Computed values

bare TiN(100), reaction Ru(tmm)(CO)3 → RuC7H6O3* (in which its C bonds to the surface's N; Ru(tmm)(CO)3 = tricarbonyl(trimethylenemethane)ruthenium), 1.16 nm² cell by r²SCAN+rVV10 => net Bader charge of the reacting N atom at the TS -1.57 e, net Bader charge of the reacting Ru atom at the TS 0.79 e, net Bader charge of the reacting C atom at the TS 0.40 e
amorphous Si3N4 with 4.3 NH2 and 4.3 NH per 100 Å² of surface, reaction Mo(CO)6 → Mo(CO)5* + CO at a full inhibitor layer of CF3COOH (bound by CF3COOH + NH2* → C2O2F3* + NH3; 3.4 per nm²), less one molecule per cell,, supercell area of 1.16 nm² by r²SCAN+rVV10 (remark: one patch of a glass that a learned potential made; the slab has a lower form) => net Bader charge of the reacting N atom at the TS -1.60 e, net Bader charge of the reacting Mo atom at the TS 1.42 e, net Bader charge of the reacting C atom at the TS 1.15 e
4H-SiC(11-20) with all other sites capped by H, reaction H(g) + NH2* → NH* + H2(g) (abstraction by a radical) at a surface Si atom, H on an adjacent C, 1.07 nm² surface cell by r²SCAN+rVV10 => net Bader charge of the reacting N atom at the saddle point -1.30 e
bare Mo(110), reaction [C6H5N]H* + MoOF4 → [C6H5N]MoOF3* + HF at a full inhibitor layer of aniline (bound by aniline → C6H6N* + ½ H2; 2.6 per nm²), 1.54 nm² cell by r²SCAN+rVV10 => net Bader charge of the reacting N atom at the TS -1.31 e, net Bader charge of the reacting H atom at the TS 0.66 e, net Bader charge of the reacting Mo atom at the TS 2.55 e, net Bader charge of the reacting F atom at the TS -0.77 e
bare Ru(0001) surface, reaction [C6H17N2Si]* + Ru(tmm)(CO)3 → [C6H17N2Si]Ru(tmm)(CO)2* + CO (Ru(tmm)(CO)3 = tricarbonyl(trimethylenemethane)ruthenium) at a full inhibitor layer of bis(dimethylamino)dimethylsilane (bound by SiMe2(NMe2)2 → SiC6H17N2* + ½ H2; 1.9 per nm²), supercell area of 1.57 nm² by r²SCAN+rVV10 (remark: an unconfirmed saddle) => net Bader charge of the reacting N atom at the TS -1.46 e, net Bader charge of the reacting Ru atom at the TS 0.87 e, net Bader charge of the reacting C atom at the TS 1.10 e
wurtzite-type CoO(0001) surface with a bridging OH coverage of 5.7 nm⁻² (model of the native oxide of Co), reaction C6H6N* + H2O → aniline + OH* at a full inhibitor layer of aniline (bound by aniline + OH* → C6H6N* + H2O; 3.6 per nm²), supercell area of 1.40 nm² by r²SCAN+rVV10 => net Bader charge of the reacting N atom at the TS -1.26 e, net Bader charge of the reacting O atom at the TS -1.25 e, net Bader charge of the reacting H atom at the TS 0.55 e
H-covered InN(0001) surface with (2×2) periodicity and N adatoms, reaction Mg(C5H5)2(g) + H* → MgC5H5* + C5H6(g) (exchange with a surface group; the molecule's C atom bonds to the surface group's H atom, and the rest of the molecule stays on the surface) at a surface N adatom, surface supercell of 1.30 nm² by r²SCAN+rVV10 (remark: the saddle covers only a later part of the step) => net Bader charge of the reacting N atom at the saddle point -1.64 e, net Bader charge of the reacting H atom at the saddle point 0.25 e, net Bader charge of the reacting Mg atom at the saddle point 1.70 e
H-covered AlN(0001) surface with (2×2) periodicity and N adatoms, reaction Ga(CH3)3(g) + H* → Ga(CH3)2* + CH4(g) (exchange with a surface group; the molecule's C atom bonds to the surface group's H atom, and the rest of the molecule stays on the surface) at a surface N adatom, surface supercell of 1.00 nm² by r²SCAN+rVV10 => net Bader charge of the reacting N atom at the saddle point -2.12 e, net Bader charge of the reacting H atom at the saddle point 0.35 e, net Bader charge of the reacting Ga atom at the saddle point 1.41 e, net Bader charge of the reacting C atom at the saddle point -0.43 e
amorphous HfO2 with 6.7 OH per nm², reaction [C4H12NSi]* + Ru(tmm)(CO)3 → [C4H12NSi]Ru(tmm)(CO)2* + CO (Ru(tmm)(CO)3 = tricarbonyl(trimethylenemethane)ruthenium) at a full inhibitor layer of bis(dimethylamino)dimethylsilane (bound by SiMe2(NMe2)2 + H* → SiC4H12N* + C2H7N; 1.7 per nm²), 1.19 nm² cell by r²SCAN+rVV10 (remark: an unconfirmed saddle; one patch of a glass that a learned potential made) => net Bader charge of the reacting N atom at the TS -1.46 e, net Bader charge of the reacting Ru atom at the TS 0.86 e, net Bader charge of the reacting C atom at the TS 1.14 e
non-crystalline SiO2 with 4.1 surface OH groups per square nanometer, reaction [C4H12NSi]* + Ru(C6H6)(chd) → [C4H12NSi]Ru(C6H6)* + chd (Ru(C6H6)(chd) = (benzene)(1,3-cyclohexadiene)ruthenium) at a full inhibitor layer of bis(dimethylamino)dimethylsilane (bound by SiMe2(NMe2)2 + H* → SiC4H12N* + C2H7N; 2.1 per nm²), less one molecule per cell,, supercell area of 1.45 nm² by r²SCAN+rVV10 (remark: a spectator ligand has slipped on or left its metal; an unconfirmed saddle; one patch of a glass that a learned potential made; the reference layer relaxed to a lower form; the slab has a lower form) => net Bader charge of the reacting N atom at the TS -1.42 e, net Bader charge of the reacting Ru atom at the TS 0.60 e
GaN(0001), with NH2 on three in four of the top Ga atoms and NH3 on the rest, etch step *Ga + *NH2 + HF(g) → *Ga-F + NH3(g) (HF turning NH2 into NH3), 1.05 nm² cell by r²SCAN+rVV10 (remark: the polar slab has an unscreened field; the saddle covers only a later part of the step) => Bader charge of the reacting N at the TS -1.32 e, Bader charge of the reacting F at the TS -0.83 e, Bader charge of the reacting H at the TS 0.52 e
bare Cu(111) surface, reaction C4H4N* + H2O → pyrrole + OH* at a full inhibitor layer of pyrrole (bound by pyrrole → C4H4N* + ½ H2; 4.0 per nm²), supercell area of 1.48 nm² by r²SCAN+rVV10 => net Bader charge of the reacting N atom at the TS -1.31 e, net Bader charge of the reacting O atom at the TS -1.21 e, net Bader charge of the reacting H atom at the TS 0.59 e